DFT results

- monoclinic Cs2SnSe3 [C2/m]: r²SCAN+rVV10 shifted to the HSE06 gap nb(589 nm) 2.13, principal refractive index at 589 nm (axis close to the bc-plane normal) 2.26, refractive index at 589 nm at 7° to the c axis 2.28
- tetragonal NaCaVF6 [P4_2nm]: r²SCAN+U shifted to the HSE06 gap no(589 nm) 1.44, RI at 589 nm (along c) 1.46
- monoclinic Ag2Se2O7 [C2/m]: r²SCAN shifted to the HSE06 gap nb(589 nm) 2.05, refractive index at 589 nm at 27° to the c axis 2.06, principal refractive index at 589 nm (17° from a) 2.19
- tetragonal Rb2ReOCl5 [I4mm]: r²SCAN+rVV10 shifted to the HSE06 gap no(589 nm) 1.85, RI at 589 nm (along c) 1.92
- monoclinic Cs2Y2UTe6 [C2/m]: r²SCAN+rVV10 shifted to the HSE06 gap n(589 nm, E ⊥ ab) 2.41, principal refractive index at 589 nm (40° from a) 2.77, RI at 589 nm (vibration direction 40° from b) 2.81
- orthorhombic KAsO3 [Pbcn]: r²SCAN shifted to the HSE06 gap a-axis refractive index at 589 nm 1.70, nb(589 nm) 1.67, RI at 589 nm (along c) 1.63
- monoclinic C10H10Br2O2 [Cc]: r²SCAN+rVV10 shifted to the HSE06 gap principal refractive index at 589 nm (44° from a) 1.62, nb(589 nm) 1.85, refractive index at 589 nm at 31° to the c axis 2.30
- trigonal RbGaZrBr6 [P-31c]: r²SCAN+rVV10 shifted to the HSE06 gap no(589 nm) 2.27, RI at 589 nm (along c) 1.97
- monoclinic KY2NbO6 [C2/m]: r²SCAN shifted to the HSE06 gap n(589 nm, E ⊥ ab) 1.97, a-axis refractive index at 589 nm 1.98, nb(589 nm) 1.99
- orthorhombic In2S3 [Pbam]: r²SCAN+rVV10 shifted to the HSE06 gap a-axis refractive index at 589 nm 2.75, nb(589 nm) 2.78, RI at 589 nm (along c) 2.73 [measured: In2S3 (γ, P-3m1): refractive index 2.84 (300 K, Sb-doped)]
- YAgTe2O8 [I-4]: r²SCAN shifted to the HSE06 gap no(589 nm) 2.17, RI at 589 nm (along c) 2.09
- orthorhombic Li2CuBr2Cl [Cmc2_1]: r²SCAN shifted to the HSE06 gap a-axis refractive index at 589 nm 1.77, nb(589 nm) 1.76, RI at 589 nm (along c) 1.77